- monoclinic H₄MnO₂Br₂ (No. 12), +3% [010] uniaxial strain: r²SCAN+rVV10 (remark: not the ground state) maximum atom-resolved spin moment 4.541 Bohr magnetons
- monoclinic LiPSe₂ (No. 8): DFT (r2SCAN) (remark: without LO-TO splitting) highest optical phonon frequency at Γ 413 cm-1
- monoclinic hafnium zirconium titanium oxide HfZrTi₂O₈ (No. 6), under biaxial strain of -1% in the (001) plane: DFT (PBE) computed electronic band gap 2.1 eV
- rhombohedral TaSiC₂ (No. 160): PET-OMAD-S (machine-learned potential) lowest zone-centre optic mode frequency (negative when imaginary) 139.5 cm-1
- face-centered cubic lead: DFT-LDA electronic DOS g(EF) 0.480 states/eV per atom, mean magnitude of the group velocity on the Fermi surface 14.64 10⁵ m/s
- hexagonal niobium molybdenum selenide NbMoSe₄ (No. 187): GFN1-xTB (tight binding) (remark: doubtful: it relaxed to a cell whose proportions differ from the given one's by over 8%) atomic volume 19 Å3/atom
- rhombohedral manganese vanadium oxide MnVO₃ (No. 161): MACE-MPA-0 (machine-learned potential) (remark: doubtful: it relaxed to a cell whose proportions differ from the given one's by over 8%) atomic volume 11 Å3/atom
- tetragonal SnGe₂O₃ (No. 139): DFT (r2SCAN) (remark: doubtful: it includes the strain energy of another functional's geometry) enthalpy of formation -0.8 eV/atom
- hexagonal Hf₂Ba₂P₃Cl₃ (No. 187), under biaxial strain of -1.5% in the (0001) plane: PET-OMAD-S (machine-learned potential) elastic strain energy 2.225 meV atom⁻¹, mean in-plane normal stress in the tension-positive convention -1.035 GPa
- hcp rhenium (No. 194): DFT (PBEsol) DOS within ~0.2 eV of EF 0.785 states/eV per atom, intraband plasma frequency ωp (isotropic average) 7.720 eV, intraband plasma frequency ωp (E ∥ ab) 7.108 eV, unscreened plasma frequency along c 8.818 eV, direction-averaged ρλ 5.837 10⁻¹⁶ Ω m², basal-plane ρλ 6.839 10⁻¹⁶ Ω m²
- monoclinic Na₂H₂SbBr (No. 6): DFT (PBE) crystal density 3.053 g/cm^3, avg. NN distance rNN 2.250 Å, lattice parameter a 4.770 Å, cell length b 4.080 Å, c 7.062 Å, lattice parameter β (conventional cell) 98.96 deg
- tetragonal hafnium tungsten oxide HfWO₅ (No. 107): DFT (PBEsol) (remark: doubtful) hole effective mass (harmonic mean over directions) 1.495 mₑ